First-principles data

Compound  Symmetry  Case  Method  Remark  Result
α-cristobalite SiO2(101) with a single-silanol surface concentration of 4.9 × 10¹⁴ cm⁻²  -  reaction O-Hf(OiPr)3* → O-Hf(OH)(OiPr)2* + MeCH=CH2 (alkene elimination; following O-H* + Hf(OiPr)4 → O-Hf(OiPr)3* + iPrOH; the grafted Hf is bonded to one O and one OH of the surface), periodic cell with a 1.63 nm² cross section  transition-state theory on HSE06-D3(BJ)//r2SCAN+rVV10 with a ωB97M-V cluster correction  not checked against measurements  decimal log of the per-second rate constant for surmounting the reaction barrier at 100 °C -10.4; decimal log of the per-second rate constant for surmounting the reaction barrier at 200 °C -5.6; decimal log of the per-second rate constant for surmounting the reaction barrier at 300 °C -2.4; decimal log of the per-second rate constant for surmounting the reaction barrier at 400 °C -0.1
Al(CH3)2 adsorbate on the aluminum-terminated (100) face of RuAl already covered by 14.9 additional aluminum atoms per square nanometer  -  simulation cell of 1.07 nm² in the surface plane  rev-vdW-DF2  the layer is metastable  shortest Al_ads–Al_surf distance 2.66 angstrom; Al–C bond length in the adsorbate 1.98 angstrom; C–H bond length in the adsorbate 1.10 angstrom
adsorbate-free Ta(110)  -  O atom (in C5O5W; bonded to C; one of 2 alike) of reacted W(CO)6 (split into C5O5W (on Ta) and CO (on Ta)), areal coverage of 0.81 per square nanometer  r2SCAN ΔSCF on r2SCAN+rVV10 geometries  its lab check passed, but had no case like this; other products may be lower; a charge-transfer final state, so the main line may lie higher  O 1s core-level binding energy relative to EF (calibrated against one experimental peak) 532.23 eV
complexation of aqueous [Pt(OH)4(H2O)2] by C5H8O2 to form [Pt(C5H7O2)(OH)3(H2O)2] with loss of H2O  -  ligand, in any protonation state: acetylacetonate  ωB97M-V/SMD//B3LYP-D4 with no outer waters  not checked against measurements, and ωB97M-V/SMD's mean absolute error on binding constants is 9.3 log units  logarithm of the equilibrium constant (log_10 K) at 25 °C 8.4; standard Gibbs free energy change for the reaction at 25 °C -48.1 kJ/mol
dissociation of [Hg(HSO4)(H2O)5]⁺ into [Hg(SO4)(H2O)5] and H⁺ in aqueous solution  -  ligand, in any protonation state: sulfate  r2SCAN-D4/SMD//B3LYP-D4 with 12 explicit outer waters  the same calculation in ωB97M-V/SMD missed its lab check; the method's mean absolute error on like measurements is 2.6 log units  pKa value at 25 °C -1.1
near-interface V_Al, SiO2 on the polar faces of Al0.25Ga0.75N  -  distance into Al0.25Ga0.75N from interface 1 of 5.8 Å, interface 1 being the metal-polar (0001) face of Al0.25Ga0.75N against SiO2, neighbours 4 N  HSE06 hybrid DFT  one site in one model; the defect moves or rebonds away from this site; not converged with the cell's size; an unsure charge correction; this method missed its lab check; includes rebonding  mass-weighted distortion ΔQ (+3/0) 12.6 amu^½ Å
amorphous InGaZnO_x (In/Ga/Zn molar ratio 2/3/1)  -  O atom (bonded to 1 In and 2 Ga; 2.77 Å from the defect) at an O vacancy with one H 6.0 Å away (charge -1; as H on metal; the missing O was bonded to 1 In and 2 Ga; the metals nearest to the vacant site are In at 2.0 Å, Zn at 2.3 Å, Ga at 2.5 Å, Ga at 3.0 Å and In at 3.1 Å)  r2SCAN meta-GGA  not checked against measurements; a learned potential made the glass; it may ionize in a larger cell; metals trap two of the electrons, and in HSE06 such forms are almost never as stable as charge +1; without the cell's charged background, about 0.2 eV higher per unit of positive charge; with the core hole its sign may differ  initial-state O 1s core-level binding energy shift relative to the O average in the defect-free film 0.24 eV; initial-state oxygen 1s core-electron binding energy minus that of the same atom without the defect 0.30 eV
splitting of adsorbed O2 into 2 adsorbed oxygen atoms on the ruthenium (0001) surface carrying 5.9 CH3 species per square nanometer  -  simulation cell of 1.02 nm² in the surface plane  rev-vdW-DF2  this method missed its lab check on clean surfaces' barriers; any barrier to entering the layer is left out  transition-state energy relative to the gas-phase reactant -2.28 eV
monoclinic HfO2  P21/c  Sc at the Hf position next to Zr at the Hf position, charge 0, spin 1/2, about C1 symmetry, nucleus: Hf with 7 O at 2.04 to 2.23 Å, 2.23 Å from the atom with the most spin  HSE06 hybrid DFT  -  site spin magnetisation (Voronoi-cell integration) -0.011 electrons; l = 1 component of the spin population in the atom's PAW sphere -0.001 electrons; atomic d spin population ρd (PAW sphere) -0.011 electrons
anatase (TiO2)  -  O monovacancy next to a H interstitial, charge +1, C2v symmetry, local vibrational mode: the 2nd highest of 2  RPBE at r2SCAN's lattice  the H fills the vacancy  harmonic mode frequency ω (72-site supercell, Brillouin zone sampled at one point) 1067 cm⁻¹
amorphous InGaZnO_x (In/Ga/Zn molar ratio 10/1/1)  -  O atom (bonded to 3 In and 1 Zn at 2.00 to 2.28 Å), quenched, defect-free, sample ID 7  r2SCAN with semicore states  such values missed their lab check; a learned potential made the glass  ¹⁷O NMR quadrupolar coupling parameter C_Q 2.39 MHz
pristine Cu(100) surface  -  reaction N2H4 → NHNH2* + H* (dissociative adsorption), 1.01 nm² slab cell  r2SCAN+rVV10  -  Bader partial charge of the reacting nitrogen atom at the transition state -0.70 e; Bader partial charge of the reacting hydrogen atom at the transition state -0.04 e